titanium germanide Ti5Ge (Cmmm), (100) facet, film thickness 3.9 Å by PBEsol → density of states within about 0.2 eV of the Fermi level 1.469 states/eV per atom